formula & symmetry & system & functional & remark & result \\
\hline
Sc$_4$ZrN$_2$ & No. 160 & - & r2SCAN & - & density ρ 4.22 g/cm^3; cohesive energy of the solid 5.72 eV/atom; D(E$_F$) 0.463 per eV per atom \\
SrRu3Sb3 & P63/m & - & r2SCAN & - & density ρ 7.62 g/cm^3; cohesive energy of the solid 4.41 eV/atom; D(E$_F$) 0.657 per eV per atom \\
KBa2SrCrTiRu2O12 & P21/m & - & r2SCAN & - & density ρ 5.75 g/cm^3; formation energy with respect to competing phases 32 meV/atom; cohesive energy of the solid 5.50 eV/atom \\
TiPdAu$_3$ & No. 8 & - & r2SCAN & - & density ρ 15.15 g/cm^3; formation energy with respect to competing phases -39 meV/atom; cohesive energy of the solid 4.24 eV/atom; D(E$_F$) 0.34 per eV per atom \\
SrGeN2 & Pca21 & - & the learned potential PET-MAD, at its own relaxed structure and not DFT's & - & MLIP-relaxed volume 14.86 Å³ per atom; MLIP formation energy (MLIP-relaxed structures) -0.715 eV/atom; ML-potential decomposition energy (negative if stable, all structures relaxed with the same potential) 28 meV/atom \\
AgAuSe & No. 67 & - & r2SCAN & - & mean atomic volume 22.9 Å³ per atom \\
Fe$_2$P$_3$O$_{10}$Cl & No. 31 & - & r2SCAN & - & largest atomic magnetic moment 3.85 μB; magnetization 0.00 T; E(lowest non-FM order) − E(FM) -17 meV per magnetic atom \\
LaInGa$_2$O$_6$ & No. 19 & - & r2SCAN & - & computed minimum direct energy gap 3.32 eV \\
Sc$_2$MnFeRu$_2$(110) surface & No. 40 & - & r2SCAN & - & γ$_{surf}$ 2.00 J m⁻² \\
Ca$_2$TiSe$_4$ & No. 1 & - & r2SCAN & - & computed E$_{gap}$ 0.00 eV \\
FeGaGe$_2$ & No. 139 & no spin & r2SCAN & - & density ρ 7.15 g/cm^3; cohesive energy of the solid 3.69 eV/atom; D(E$_F$) 0.421 per eV per atom \\
MgCo2Be8Si & I-42d & - & r2SCAN & - & mean atomic volume 8.8 Å³ per atom \\
Zn$_3$CoTe$_5$ & No. 51 & - & r2SCAN+rVV10 & - & computed E$_{gap}$ 0.00 eV \\
ScIn$_5$O$_4$ & No. 10 & - & r2SCAN & - & mean atomic volume 17.6 Å³ per atom \\
Sr$_9$LaNi$_5$O$_{20}$ & No. 44 & - & r2SCAN & the magnetic order is undecided & magnetic moment 0.05 μB/atom \\
Cu$_3$Zn$_3$In & No. 47 & - & r2SCAN & - & mean atomic volume 14.5 Å³ per atom \\